Simulation summary

| Formula | Space group | Case | Theory | Remark | Result |
|---|---|---|---|---|---|
| TiBi | Fm-3m, no. 225 | - | GGA-PBEsol | - | electronic density of states near the Fermi level (within about 0.2 eV) 1.272 states/eV per atom; mean magnitude of the group velocity on the Fermi surface 2.950 10⁵ m/s |
| indium nitride | P-6m2, no. 187 | - | GGA-PBE | - | electronic density of states near the Fermi level (within about 0.2 eV) 0.173 states/eV per atom; mean magnitude of the group velocity on the Fermi surface 4.004 10⁵ m/s; total energy per atom referenced to the wurtzite (B4) structure 581.8 meV atom⁻¹ |
| MnPtNi2 | Cmmm, no. 65 | - | LDA (VWN) | not the ground state | electronic density of states near the Fermi level (within about 0.2 eV) 1.069 states/eV per atom; mean magnitude of the group velocity on the Fermi surface 2.816 10⁵ m/s; spin polarization around the Fermi energy 2.87 %; largest local magnetic moment (spin contribution) 3.321 Bohr magnetons |
| IrGe | Pnma, no. 62 | under biaxial strain of -0.5% in the (001) plane | optB88-vdW | - | electronic density of states near the Fermi level (within about 0.2 eV) 0.569 states/eV per atom; E(ε) − E(0) 0.744 meV atom⁻¹; average of the two in-plane principal stresses (tension taken as positive) -1.418 GPa |